According to r²SCAN+rVV10, NaSnF in P4/mmm, no. 123 (element: Na) has an electric field gradient V$_{zz}$ at the Na site of 3.25 10²¹ V/m², a η$_{Q}$(Na) of 0.00, a quadrupole coupling constant C$_{Q}$ of ²³Na of 8.17 MHz and a quadrupole resonance frequency ν$_{NQR}$ of ²³Na of 4.09 MHz.

According to r2SCAN meta-GGA, LiAsSe$_{2}$ in Cc, no. 9 has an E$_{form}$ of -0.6 eV atom⁻¹.

According to r2SCAN meta-GGA, YNiGa in Pnma, no. 62 has a density ρ of 6.75 g/cm³, an energy relative to the most stable decomposition products of -27 meV atom⁻¹, a cohesive energy of 4.53 eV atom⁻¹ and a D(E$_{F}$) of 0.60 per eV per atom.

According to DFT-LDA, Cs$_{2}$LiRhCl$_{6}$ in Fm-3m, no. 225 has a TDDFT absorption depth at 30.4 nm of 83.4 nm, a TDDFT absorption depth at 58.4 nm of 8.9 nm, a reflectance at a wavelength of 30.4 nm from time-dependent density functional theory of 0.46 %, a reflectance at a wavelength of 58.4 nm from time-dependent density functional theory of 14.7 % and an attenuation length at λ = 30.4 nm normalized to its value at λ = 58.4 nm of 9.4.

At the r2SCAN meta-GGA level, YIrGe in Pnma, no. 62 shows an average volume per atom of 19 A^3/atom.

According to a calculation of effective masses (r²SCAN on HSE06's structure, without spin-orbit coupling), ordered Mg$_{0.5}$Cd$_{0.5}$SnO$_{3}$ in R3, no. 146 has an effective hole mass m$_{h}$* along the direction of smallest mass of 2.32 m₀, a highest hole effective mass in any crystal direction of 4.05 m₀, a splitting between the top two valence bands at the VBM of 0.23 eV, a smallest splitting between the lowest and next conduction bands near the conduction band minimum of 3.71 eV and a smallest energy separation to the next band among states near the valence band maximum of 0.00 eV.

According to r2SCAN meta-GGA, PaSe in R-3m, no. 166 (no spin) has an E$_{form}$ of -1.3 eV atom⁻¹.

According to r2SCAN meta-GGA, K2RhInH6 in Fm-3m has an E$_{form}$ of -0.3 eV atom⁻¹.